Relaxed structures from a DFT study of these cases:
- a Ga dangling bond (backed by three N) with added NH2 near the interface of Si3N4 on the polar faces of GaN
- a Ga dangling bond (backed by three N) near the interface of Si3N4 on the polar faces of GaN

They can include metastable forms and reference structures, such as a clean host or a free molecule. Learned potentials proposed many of the starting structures, and made any amorphous part.

A periodic cell (Ga75H22N147Si50, charge +1, net moment 1 μB), relaxed in r2SCAN:
294
Lattice="11.4786 0 0 -0.4415 11.4701 0 -0.2932 -0.2245 23.9293" pbc="T T T"
H 7.236 10.315 0.012
N 10.162 1.235 0.441
N 0.031 6.642 0.542
N 9.18 4.413 0.685
N 6.989 1.976 0.785
N 3.839 2.728 0.838
N 0.751 3.589 0.84
N 6.132 4.995 0.758
N 3.059 5.787 0.846
N 2.174 8.867 0.799
N 10.534 9.647 0.752
N 4.301 11.098 0.78
N 8.3 7.367 0.913
N 5.263 8.089 0.877
N 1.68 0.471 1.005
N 7.417 10.412 1.001
Ga 8.725 2.52 1.248
Ga 10.125 7.844 1.335
Ga 9.224 10.981 1.309
Ga 6.542 0.285 1.444
Ga 0.321 1.768 1.391
Ga 5.703 3.195 1.403
Ga 10.938 4.904 1.419
Ga 4.754 6.272 1.403
Ga 1.783 7.031 1.353
Ga 0.823 10.114 1.375
Ga 3.467 0.941 1.481
Ga 2.582 4.105 1.461
Ga 7.843 5.575 1.453
Ga 6.996 8.623 1.548
Ga 3.926 9.341 1.485
N 0.358 1.752 3.334
N 8.799 2.518 3.259
N 10.966 4.848 3.334
N 1.692 7.107 3.333
N 10.109 7.864 3.294
N 0.819 10.151 3.323
N 9.222 10.951 3.282
N 6.535 0.21 3.391
N 3.472 0.96 3.403
N 5.656 3.273 3.359
N 2.57 4.018 3.398
N 7.877 5.564 3.371
N 4.815 6.329 3.369
N 7.003 8.624 3.449
N 3.911 9.376 3.398
Ga 1.683 0.468 4.006
Ga 10.079 1.246 3.993
Ga 7.014 2.01 3.956
Ga 3.906 2.762 4.029
Ga 0.805 3.537 3.999
Ga 9.209 4.282 3.981
Ga 6.105 5.047 4.014
Ga 3.027 5.826 3.977
Ga -0.052 6.619 4.011
Ga 8.353 7.348 4.011
Ga 5.234 8.091 4.05
Ga 2.13 8.871 4.009
Ga 10.523 9.659 3.965
Ga 7.456 10.435 4
Ga 4.355 11.161 4.055
N 10.094 1.235 5.944
N 7.013 2 5.917
N 0.809 3.524 5.942
N 9.217 4.286 5.926
N 6.118 5.048 5.949
N 3.023 5.822 5.934
N 8.348 7.358 5.946
N 2.128 8.89 5.947
N 10.535 9.66 5.915
N 7.461 10.424 5.944
N 1.689 0.469 5.954
N 3.905 2.758 5.968
N -0.064 6.597 5.951
N 5.231 8.106 5.976
N 4.347 11.171 5.988
Ga 6.572 0.222 6.588
Ga 3.453 0.98 6.615
Ga 0.376 1.749 6.619
Ga 8.765 2.506 6.586
Ga 5.684 3.259 6.583
Ga 2.577 4.043 6.59
Ga 10.979 4.804 6.588
Ga 7.888 5.567 6.561
Ga 4.787 6.311 6.596
Ga 1.713 7.099 6.589
Ga 10.106 7.891 6.597
Ga 7.008 8.636 6.572
Ga 3.897 9.377 6.597
Ga 0.809 10.157 6.615
Ga 9.22 10.922 6.605
N 6.564 0.205 8.539
N 8.763 2.507 8.533
N 5.682 3.251 8.525
N 2.575 4.039 8.539
N 10.995 4.804 8.534
N 7.887 5.578 8.492
N 4.791 6.298 8.537
N 1.719 7.103 8.527
N 10.113 7.918 8.542
N 7.001 8.637 8.509
N 3.894 9.358 8.527
N 3.454 0.981 8.563
N 0.387 1.744 8.58
N 0.818 10.153 8.574
N 9.223 10.92 8.559
Ga 9.209 4.311 9.128
Ga -0.052 6.614 9.138
Ga 8.34 7.366 9.121
Ga 5.24 8.09 9.135
Ga 4.34 11.14 9.131
Ga 1.699 0.451 9.245
Ga 10.087 1.237 9.197
Ga 6.997 1.987 9.19
Ga 3.91 2.784 9.18
Ga 0.835 3.529 9.233
Ga 6.136 5.031 9.153
Ga 3.015 5.816 9.197
Ga 2.139 8.871 9.217
Ga 7.453 10.404 9.183
Ga 10.548 9.69 9.285
N 9.203 4.346 11.048
N 8.352 7.387 11.032
N 10.07 1.249 11.135
N 3.912 2.8 11.125
N 6.15 5.001 11.098
N 3.005 5.817 11.143
N -0.055 6.646 11.056
N 5.252 8.052 11.068
N 7.443 10.395 11.144
N 4.307 11.084 11.056
N 1.719 0.435 11.217
N 6.995 1.961 11.156
N 0.831 3.538 11.226
N 2.153 8.847 11.174
N 10.561 9.754 11.316
Ga 3.52 0.98 11.647
Ga 6.491 0.146 11.717
Ga 8.777 2.57 11.702
Ga 10.963 4.877 11.655
Ga 7.878 5.632 11.714
Ga 4.803 6.258 11.705
Ga 10.095 7.907 11.736
Ga 7.004 8.593 11.707
Ga 3.945 9.287 11.743
Ga 0.36 1.72 11.835
Ga 5.685 3.239 11.784
Ga 1.676 7.067 11.818
Ga 2.602 4.069 11.912
Ga 9.126 11.009 11.885
Ga 0.933 10.119 11.992
H 0.276 1.511 13.376
N 6.084 -0.113 13.53
N 3.769 1.149 13.565
N 8.955 2.947 13.551
N 10.8 5.202 13.588
N 8.086 5.773 13.628
N 4.983 6.098 13.603
N 9.997 7.822 13.632
N 6.978 8.265 13.591
N 1.401 7.149 13.741
N 4.062 8.677 13.738
H 3.203 1.951 13.839
N 5.577 3.155 13.837
N 2.946 4.207 13.808
N 9.008 -0.016 13.93
H 3.3 0.315 13.92
H -0.012 4.536 14.009
N 1.594 9.852 13.97
H 6.543 3.369 14.101
Si 9.15 4.568 14.081
Si 8.399 7.415 14.149
H 4.297 9.612 14.108
Si 5.491 7.598 14.196
Si 4.564 4.627 14.35
Si -0.218 6.839 14.268
Si 5.417 1.238 14.469
H 0.43 2.656 14.457
Si 2.396 8.346 14.485
H 9.302 10.959 14.48
Si 6.929 11.169 14.623
Si 8.782 1.708 14.709
N 7.187 1.358 15.222
N 0.535 3.388 15.165
Si 2.161 3.888 15.295
Si 0.879 10.587 15.278
N 1.504 0.794 15.552
N 9.194 4.326 15.749
N 10.656 10.623 15.692
N 10.061 1.822 15.915
N 3.335 2.71 15.904
N 5.691 7.631 15.909
N 8.465 7.849 15.858
N 6.582 10.162 15.941
N 4.625 0.4 15.966
N -0.39 6.781 16.02
N 4.697 4.804 16.088
Si 10.591 3.443 16.178
N 2.808 8.04 16.173
Si -0.137 0.79 16.291
Si 3.003 1.144 16.361
H 9.033 5.116 16.359
N 1.948 5.243 16.409
Si 7.033 8.577 16.443
Si 9.799 7.574 16.9
Si 4.376 7.909 16.91
N 1.282 10.01 16.915
Si 5.261 10.839 16.939
H 6.375 2.002 17.029
Si 4.536 3.319 16.993
Si 3.447 5.372 17.209
Si 0.491 5.738 17.157
Si -0.372 10.182 17.313
N 11.062 4.191 17.621
Si 2.515 9.152 17.611
N 4.256 9.541 17.571
N 5.693 2.331 17.723
H 6.8 6.032 17.847
N -0.164 0.3 18.016
N 2.56 1.333 17.992
N 10.296 8.899 17.953
N 9.392 6.422 18.091
N 4.06 6.677 18.107
N 6.864 0.099 18.187
N 3.499 3.988 18.221
N 7.087 8.744 18.16
H 1.981 0.613 18.395
H 8.749 2.122 18.629
N 0.6 6.73 18.596
Si 7.921 5.979 18.797
Si 7.373 10.335 18.886
Si 2.661 2.73 18.965
N 9.628 2.188 19.14
Si 10.053 3.87 19.059
Si 5.933 1.255 19.15
N 8.349 4.413 19.34
N 2.104 8.833 19.349
Si 10.345 0.665 19.425
Si 10.559 6.496 19.373
N 8.973 10.649 19.526
Si 6.496 8.105 19.722
Si 10.107 9.277 19.654
Si 4.27 6.262 19.829
Si 1.601 7.252 19.945
N 4.975 -0.069 19.964
N 1.283 3.015 19.999
N 10.919 4.964 20.086
N 3.776 2.304 20.172
N 5.425 4.892 20.18
N 2.557 5.843 20.283
N 7.496 6.846 20.257
N 9.901 7.752 20.327
N 4.889 7.906 20.284
N 6.632 9.735 20.324
N 6.387 2.463 20.373
Si 7.108 4.027 20.435
N 2.133 0.299 20.539
Si 1.115 4.648 20.619
N -0.032 9.871 20.613
Si 1.714 10.043 20.592
Si 3.769 0.732 20.802
Si 4.89 3.359 20.761
Si 4.781 9.72 20.804
N 10.976 0.919 21.146
Si 1.115 1.577 21.065
H -0.394 10.687 21.12
Si 8.691 7.361 21.472
H 0.158 8.217 21.528
N 0.706 7.357 21.574
N 3.138 9.862 21.691
Si 7.263 10.081 21.915
N 8.355 0.278 22.157
N 7.358 4.295 22.176
N 0.774 4.815 22.332
N 8.214 8.739 22.329
N 4.515 3.635 22.424
N 9.545 6.018 22.371
N 5.534 10.135 22.414
H 7.55 0.816 22.499
N 4.064 0.927 22.488
Si 9.79 1.258 22.484
N 10.109 3.028 22.524
N 1.643 2.244 22.586
H 5.491 6.128 22.56
Si -0.165 6.23 22.647
Si 8.96 4.396 22.835
Si 5.785 4.731 22.935
Si 3.435 2.405 23.044
Si 0.359 3.345 23.044
Si 4.059 10.818 22.953
H 1.946 8.622 23.707
H 10.142 9.389 23.661
H 7.952 7.301 23.832
H 5.01 7.92 23.787

A periodic cell (Ga75H22N147Si50, charge +2), relaxed in r2SCAN:
294
Lattice="11.4786 0 0 -0.4415 11.4701 0 -0.2932 -0.2245 23.9293" pbc="T T T"
H 7.236 10.307 0.018
N 10.158 1.235 0.442
N 0.027 6.637 0.544
N 9.18 4.407 0.685
N 6.99 1.971 0.79
N 3.838 2.721 0.84
N 0.755 3.573 0.842
N 6.13 4.987 0.762
N 2.167 8.864 0.817
N 10.536 9.642 0.77
N 4.299 11.097 0.784
N 1.683 0.45 0.884
N 3.05 5.781 0.899
N 8.3 7.36 0.921
N 5.262 8.086 0.881
N 7.414 10.409 1.006
Ga 8.733 2.506 1.256
Ga 10.124 7.85 1.347
Ga 9.227 10.975 1.315
Ga 0.378 1.7 1.372
Ga 5.694 3.18 1.411
Ga 10.941 4.884 1.425
Ga 4.769 6.274 1.411
Ga 1.764 7.05 1.37
Ga 0.833 10.174 1.378
Ga 6.532 0.278 1.451
Ga 3.393 0.912 1.466
Ga 2.572 4.071 1.472
Ga 7.847 5.568 1.461
Ga 3.917 9.342 1.49
Ga 6.997 8.62 1.555
N 0.354 1.748 3.335
N 8.795 2.512 3.262
N 10.964 4.841 3.337
N 1.691 7.096 3.341
N 10.105 7.855 3.302
N 0.815 10.134 3.345
N 9.22 10.945 3.288
N 6.534 0.204 3.396
N 3.472 0.955 3.404
N 5.655 3.267 3.364
N 2.569 4.013 3.404
N 7.874 5.557 3.375
N 4.81 6.323 3.37
N 3.909 9.37 3.404
N 7.001 8.618 3.455
Ga 1.68 0.458 3.99
Ga 10.085 1.241 3.989
Ga 7.014 2.003 3.958
Ga 3.904 2.744 4.026
Ga 0.797 3.521 3.997
Ga 9.207 4.275 3.982
Ga 6.103 5.038 4.015
Ga 3.023 5.818 3.985
Ga -0.057 6.611 4.014
Ga 8.351 7.343 4.014
Ga 2.123 8.871 4.013
Ga 10.527 9.654 3.968
Ga 7.457 10.432 4.001
Ga 5.231 8.091 4.051
Ga 4.348 11.162 4.052
N 10.092 1.231 5.946
N 7.011 1.996 5.921
N 0.809 3.52 5.945
N 9.215 4.282 5.929
N 3.023 5.817 5.94
N 10.53 9.655 5.923
N 7.458 10.419 5.948
N 1.688 0.465 5.954
N 3.903 2.754 5.971
N 6.116 5.044 5.952
N -0.064 6.592 5.956
N 8.346 7.352 5.95
N 5.229 8.1 5.98
N 2.129 8.881 5.955
N 4.346 11.166 5.991
Ga 6.569 0.217 6.583
Ga 3.449 0.974 6.608
Ga 0.376 1.742 6.611
Ga 8.765 2.501 6.583
Ga 5.681 3.254 6.579
Ga 2.575 4.036 6.588
Ga 10.978 4.799 6.585
Ga 7.887 5.562 6.558
Ga 4.786 6.307 6.595
Ga 1.711 7.094 6.589
Ga 10.104 7.886 6.595
Ga 7.007 8.631 6.568
Ga 3.896 9.372 6.594
Ga 0.808 10.154 6.606
Ga 9.219 10.919 6.601
N 6.563 0.203 8.541
N 8.763 2.505 8.535
N 5.681 3.249 8.528
N 2.575 4.036 8.543
N 10.994 4.801 8.537
N 7.885 5.575 8.495
N 4.79 6.294 8.542
N 1.719 7.098 8.531
N 10.112 7.913 8.544
N 7.001 8.633 8.511
N 3.895 9.355 8.531
N 3.454 0.978 8.567
N 0.386 1.742 8.58
N 0.818 10.15 8.574
N 9.222 10.918 8.561
Ga 9.208 4.309 9.122
Ga 6.136 5.029 9.147
Ga -0.053 6.61 9.133
Ga 8.338 7.363 9.114
Ga 5.241 8.087 9.128
Ga 4.339 11.137 9.123
Ga 1.696 0.449 9.235
Ga 10.088 1.236 9.189
Ga 6.998 1.985 9.179
Ga 3.909 2.781 9.172
Ga 0.834 3.526 9.225
Ga 3.015 5.812 9.191
Ga 2.137 8.868 9.206
Ga 7.453 10.401 9.173
Ga 10.548 9.686 9.271
N 9.203 4.346 11.049
N 8.351 7.386 11.032
N 10.072 1.25 11.134
N 3.912 2.798 11.129
N 6.151 5 11.1
N 3.008 5.815 11.148
N -0.056 6.645 11.057
N 5.253 8.05 11.069
N 7.444 10.394 11.142
N 4.308 11.082 11.058
N 1.718 0.436 11.216
N 6.996 1.962 11.154
N 0.833 3.539 11.228
N 2.151 8.844 11.172
N 10.56 9.751 11.313
Ga 3.517 0.977 11.637
Ga 10.962 4.877 11.646
Ga 6.495 0.148 11.695
Ga 8.779 2.57 11.694
Ga 7.88 5.632 11.704
Ga 4.806 6.258 11.695
Ga 10.095 7.907 11.726
Ga 7.005 8.594 11.699
Ga 3.942 9.283 11.724
Ga 0.36 1.722 11.831
Ga 5.687 3.237 11.768
Ga 1.675 7.066 11.808
Ga 2.603 4.066 11.895
Ga 9.131 11.008 11.863
Ga 0.928 10.12 11.972
H 0.277 1.529 13.377
N 6.099 -0.083 13.524
N 8.948 2.951 13.549
N 3.767 1.14 13.565
N 10.794 5.205 13.585
N 8.081 5.781 13.627
N 4.991 6.099 13.604
N 9.995 7.82 13.63
N 6.978 8.277 13.593
N 1.404 7.141 13.743
N 4.061 8.676 13.739
H 3.172 1.92 13.839
N 5.578 3.15 13.847
N 2.958 4.218 13.819
N 9.01 -0.011 13.932
H 3.313 0.291 13.906
H -0.018 4.536 14
N 1.592 9.847 13.971
H 6.549 3.36 14.098
Si 9.147 4.571 14.078
Si 8.397 7.423 14.149
H 4.29 9.612 14.111
Si 5.493 7.608 14.193
Si -0.22 6.837 14.267
Si 4.585 4.629 14.355
Si 5.415 1.255 14.459
H 0.432 2.667 14.458
Si 2.394 8.348 14.475
H 9.308 10.961 14.475
Si 6.938 11.167 14.619
Si 8.797 1.707 14.699
N 7.191 1.358 15.217
N 0.534 3.398 15.169
Si 2.149 3.912 15.303
Si 0.873 10.583 15.275
N 1.504 0.793 15.543
N 9.19 4.334 15.749
N 10.653 10.628 15.693
N 10.063 1.829 15.915
N 3.318 2.73 15.91
N 5.692 7.636 15.909
N 8.467 7.856 15.859
N 6.575 10.166 15.936
N 4.631 0.424 15.965
N -0.388 6.788 16.021
N 4.708 4.81 16.093
Si 10.586 3.452 16.182
N 2.812 8.041 16.173
Si -0.139 0.794 16.292
Si 2.994 1.148 16.352
H 9.027 5.126 16.355
N 1.951 5.262 16.417
Si 7.036 8.581 16.445
Si 9.8 7.581 16.902
Si 4.381 7.91 16.912
N 1.276 10.009 16.912
Si 5.27 10.857 16.938
H 6.389 2.015 17.04
Si 4.54 3.329 16.993
Si 3.454 5.386 17.214
Si 0.483 5.749 17.163
Si -0.377 10.189 17.315
N 4.242 9.557 17.546
N 11.062 4.201 17.622
Si 2.501 9.153 17.619
N 5.678 2.317 17.716
H 6.808 6.034 17.842
N -0.16 0.307 18.017
N 2.554 1.342 17.98
N 10.293 8.905 17.956
N 9.397 6.431 18.099
N 4.066 6.687 18.11
N 6.858 0.105 18.186
N 3.497 3.993 18.212
N 7.081 8.755 18.16
H 1.951 0.632 18.369
N 0.602 6.739 18.601
H 8.744 2.129 18.653
Si 7.926 5.98 18.796
Si 7.374 10.345 18.893
Si 2.661 2.73 18.965
N 9.636 2.196 19.138
Si 10.059 3.874 19.063
Si 5.917 1.251 19.161
N 8.357 4.418 19.342
N 2.106 8.837 19.349
Si 10.353 0.676 19.437
Si 10.563 6.506 19.383
N 8.975 10.66 19.523
Si 6.501 8.116 19.725
Si 10.104 9.291 19.655
Si 4.277 6.269 19.836
N 4.974 -0.077 19.959
N 1.293 3.022 19.991
Si 1.604 7.258 19.952
N 3.81 2.294 20.134
N 10.934 4.971 20.085
N 5.429 4.895 20.165
N 2.565 5.851 20.283
N 7.503 6.854 20.254
N 9.892 7.763 20.333
N 4.894 7.912 20.281
N 6.637 9.742 20.328
N 6.396 2.47 20.358
Si 7.12 4.03 20.442
N 2.137 0.308 20.525
Si 1.129 4.649 20.63
N -0.032 9.875 20.612
Si 1.715 10.053 20.597
Si 3.772 0.732 20.803
Si 4.893 3.364 20.761
Si 4.78 9.723 20.817
N 10.983 0.922 21.149
Si 1.121 1.583 21.072
H -0.396 10.684 21.135
Si 8.688 7.362 21.489
H 0.165 8.232 21.531
N 0.691 7.358 21.562
N 3.135 9.867 21.687
Si 7.259 10.091 21.926
N 8.355 0.283 22.154
N 7.361 4.293 22.175
N 0.776 4.826 22.337
N 8.201 8.74 22.33
N 4.515 3.635 22.417
N 9.545 6.016 22.365
N 5.528 10.14 22.412
H 7.558 0.815 22.526
N 4.078 0.934 22.477
Si 9.796 1.254 22.509
N 10.12 3.031 22.519
N 1.668 2.285 22.557
H 5.494 6.117 22.556
Si -0.17 6.233 22.662
Si 8.966 4.388 22.843
Si 5.788 4.723 22.946
Si 4.053 10.824 22.968
Si 3.431 2.401 23.052
Si 0.37 3.346 23.052
H 1.936 8.634 23.725
H 10.165 9.398 23.678
H 7.948 7.291 23.84
H 5.011 7.919 23.791

A periodic cell (Ga75H22N147Si50), relaxed in r2SCAN:
294
Lattice="11.4786 0 0 -0.4415 11.4701 0 -0.2932 -0.2245 23.9293" pbc="T T T"
H 7.242 10.311 0.02
N 10.158 1.238 0.444
N 0.029 6.636 0.546
N 9.181 4.41 0.687
N 1.685 0.44 0.838
N 6.992 1.973 0.794
N 3.837 2.721 0.842
N 0.758 3.574 0.841
N 6.132 4.989 0.766
N 2.166 8.863 0.824
N 10.537 9.642 0.777
N 4.301 11.097 0.784
N 3.056 5.783 0.859
N 8.303 7.362 0.924
N 5.264 8.086 0.887
N 7.416 10.411 1.008
Ga 8.737 2.506 1.249
Ga 10.133 7.848 1.344
Ga 9.231 10.979 1.311
Ga 6.528 0.281 1.443
Ga 0.402 1.685 1.356
Ga 5.691 3.179 1.404
Ga 10.947 4.883 1.419
Ga 4.751 6.269 1.407
Ga 1.783 7.036 1.359
Ga 0.84 10.189 1.378
Ga 3.371 0.908 1.452
Ga 2.582 4.094 1.461
Ga 7.846 5.568 1.458
Ga 3.916 9.343 1.487
Ga 6.997 8.621 1.552
N 0.355 1.749 3.333
N 8.797 2.513 3.264
N 10.966 4.842 3.338
N 1.692 7.097 3.344
N 10.106 7.855 3.306
N 9.221 10.946 3.29
N 6.534 0.205 3.396
N 3.474 0.956 3.402
N 5.655 3.269 3.364
N 2.57 4.012 3.403
N 7.876 5.558 3.377
N 4.815 6.325 3.376
N 3.91 9.371 3.406
N 0.814 10.131 3.353
N 7.003 8.62 3.456
Ga 1.681 0.458 3.979
Ga 10.09 1.245 3.984
Ga 7.014 2.005 3.95
Ga 3.902 2.744 4.02
Ga 0.802 3.519 3.99
Ga 9.21 4.275 3.979
Ga 6.103 5.039 4.013
Ga 3.025 5.817 3.974
Ga -0.052 6.611 4.011
Ga 8.352 7.344 4.011
Ga 5.231 8.09 4.048
Ga 2.121 8.869 4.011
Ga 10.53 9.655 3.967
Ga 7.458 10.434 3.997
Ga 4.345 11.165 4.047
N 10.092 1.232 5.947
N 7.012 1.997 5.919
N 0.808 3.522 5.944
N 9.216 4.283 5.929
N 3.023 5.818 5.938
N 10.529 9.655 5.926
N 7.459 10.421 5.948
N 1.688 0.466 5.953
N 3.905 2.755 5.97
N 6.118 5.044 5.953
N -0.065 6.593 5.957
N 8.346 7.353 5.951
N 5.231 8.102 5.981
N 2.13 8.883 5.958
N 4.346 11.167 5.991
Ga 6.568 0.218 6.582
Ga 3.449 0.976 6.605
Ga 0.377 1.743 6.609
Ga 8.765 2.502 6.582
Ga 5.681 3.254 6.577
Ga 2.575 4.037 6.584
Ga 10.98 4.799 6.585
Ga 7.887 5.563 6.558
Ga 4.785 6.308 6.592
Ga 1.713 7.095 6.587
Ga 10.104 7.887 6.596
Ga 7.007 8.633 6.569
Ga 3.896 9.374 6.594
Ga 0.809 10.156 6.605
Ga 9.219 10.92 6.602
N 6.563 0.205 8.54
N 8.762 2.506 8.535
N 5.681 3.25 8.526
N 2.574 4.038 8.54
N 10.993 4.803 8.537
N 7.885 5.577 8.495
N 4.79 6.296 8.539
N 1.718 7.1 8.53
N 10.112 7.915 8.546
N 7 8.636 8.512
N 3.894 9.356 8.53
N 3.453 0.98 8.563
N 0.385 1.743 8.58
N 0.817 10.152 8.574
N 9.221 10.919 8.563
Ga 9.207 4.31 9.125
Ga -0.052 6.612 9.136
Ga 8.338 7.364 9.118
Ga 5.239 8.089 9.132
Ga 4.338 11.14 9.127
Ga 1.698 0.45 9.239
Ga 10.087 1.237 9.193
Ga 6.997 1.986 9.186
Ga 3.908 2.782 9.174
Ga 0.834 3.527 9.228
Ga 6.135 5.03 9.15
Ga 3.014 5.814 9.194
Ga 2.138 8.871 9.212
Ga 7.452 10.404 9.18
Ga 10.548 9.689 9.28
N 9.202 4.348 11.049
N 8.351 7.388 11.032
N 10.069 1.251 11.135
N 3.911 2.801 11.124
N 6.149 5.002 11.098
N 3.004 5.818 11.143
N -0.056 6.646 11.057
N 5.251 8.053 11.068
N 7.442 10.396 11.145
N 4.306 11.085 11.056
N 1.718 0.436 11.216
N 6.994 1.963 11.156
N 0.83 3.539 11.226
N 2.151 8.848 11.173
N 10.56 9.755 11.317
Ga 3.519 0.982 11.644
Ga 6.489 0.148 11.715
Ga 8.776 2.572 11.7
Ga 10.962 4.878 11.653
Ga 7.877 5.634 11.713
Ga 4.802 6.26 11.703
Ga 10.094 7.909 11.734
Ga 7.002 8.594 11.705
Ga 3.943 9.288 11.739
Ga 0.359 1.722 11.832
Ga 5.683 3.24 11.781
Ga 1.675 7.069 11.817
Ga 2.6 4.071 11.909
Ga 9.126 11.01 11.881
Ga 0.931 10.121 11.99
H 0.276 1.516 13.374
N 6.084 -0.107 13.53
N 8.955 2.952 13.55
N 3.768 1.152 13.562
N 10.798 5.206 13.587
N 8.084 5.777 13.628
N 4.982 6.103 13.602
N 9.995 7.826 13.631
N 6.977 8.268 13.59
N 1.399 7.154 13.741
N 4.06 8.681 13.737
H 3.201 1.954 13.836
N 5.575 3.159 13.835
N 2.944 4.213 13.806
N 9.007 -0.011 13.931
H 3.298 0.319 13.918
H -0.013 4.54 14.009
N 1.592 9.857 13.971
H 6.54 3.374 14.1
Si 9.149 4.573 14.08
H 4.296 9.617 14.107
Si 8.397 7.419 14.15
Si 5.489 7.603 14.196
Si 4.561 4.632 14.348
Si -0.22 6.845 14.269
Si 5.415 1.243 14.469
H 0.429 2.66 14.458
Si 2.394 8.352 14.486
H 9.302 10.965 14.481
Si 6.928 11.176 14.623
Si 8.783 1.713 14.709
N 7.187 1.365 15.219
N 0.534 3.394 15.163
Si 2.159 3.896 15.294
Si 0.878 10.592 15.28
N 1.504 0.799 15.549
N 9.192 4.331 15.748
N 10.656 10.63 15.694
N 10.062 1.828 15.913
N 3.333 2.717 15.9
N 5.689 7.639 15.908
N 8.464 7.856 15.858
N 6.581 10.169 15.94
N 4.625 0.407 15.964
N -0.392 6.789 16.019
N 4.695 4.812 16.084
Si 10.591 3.45 16.179
N 2.806 8.046 16.172
Si -0.137 0.796 16.295
Si 3.002 1.151 16.36
H 9.032 5.121 16.358
N 1.945 5.252 16.406
Si 7.032 8.585 16.445
Si 9.797 7.582 16.903
Si 4.375 7.916 16.91
N 1.281 10.017 16.915
Si 5.262 10.847 16.942
H 6.377 2.013 17.028
Si 4.533 3.327 16.992
Si 3.445 5.381 17.208
Si 0.489 5.746 17.16
Si -0.372 10.191 17.318
N 11.059 4.201 17.618
Si 2.513 9.158 17.617
N 4.254 9.549 17.567
N 5.692 2.34 17.719
H 6.803 6.039 17.843
N -0.164 0.309 18.016
N 2.561 1.343 17.987
N 10.294 8.908 17.954
N 9.39 6.43 18.092
N 4.06 6.685 18.105
N 6.862 0.109 18.185
N 3.497 3.997 18.214
N 7.086 8.754 18.16
H 2.002 0.617 18.406
N 0.599 6.74 18.596
H 8.74 2.129 18.65
Si 7.92 5.985 18.798
Si 7.372 10.347 18.889
Si 2.66 2.74 18.963
N 9.632 2.197 19.136
Si 10.054 3.878 19.06
Si 5.926 1.265 19.152
N 8.348 4.419 19.338
N 2.1 8.842 19.35
Si 10.351 0.677 19.435
Si 10.558 6.506 19.377
N 8.974 10.66 19.523
Si 6.495 8.115 19.725
Si 10.105 9.288 19.658
Si 4.27 6.269 19.831
N 4.972 -0.062 19.956
N 1.277 3.027 19.977
Si 1.598 7.261 19.951
N 10.917 4.973 20.083
N 3.786 2.31 20.157
N 5.424 4.898 20.175
N 2.558 5.853 20.281
N 7.494 6.852 20.254
N 9.895 7.762 20.327
N 4.888 7.913 20.281
N 6.632 9.744 20.324
N 6.391 2.47 20.37
Si 7.11 4.033 20.439
N 2.136 0.312 20.533
Si 1.112 4.652 20.622
N -0.033 9.882 20.611
Si 1.714 10.057 20.598
Si 3.771 0.742 20.805
Si 4.891 3.366 20.766
Si 4.777 9.732 20.808
N 10.982 0.93 21.147
Si 1.123 1.594 21.068
H -0.393 10.697 21.125
Si 8.688 7.366 21.477
H 0.16 8.231 21.53
N 0.7 7.366 21.572
N 3.137 9.872 21.686
Si 7.257 10.09 21.92
N 8.358 0.283 22.153
N 7.362 4.298 22.177
N 0.766 4.831 22.33
N 8.201 8.742 22.326
N 4.519 3.639 22.425
N 9.541 6.025 22.371
N 5.528 10.145 22.41
H 7.557 0.82 22.508
N 4.077 0.939 22.481
Si 9.797 1.258 22.505
N 1.671 2.302 22.547
N 10.117 3.033 22.524
H 5.5 6.124 22.566
Si -0.169 6.239 22.656
Si 8.966 4.395 22.84
Si 5.788 4.726 22.946
Si 3.427 2.408 23.049
Si 0.376 3.353 23.049
Si 4.05 10.827 22.964
H 1.933 8.637 23.732
H 10.171 9.401 23.685
H 7.956 7.292 23.843
H 5.009 7.917 23.796
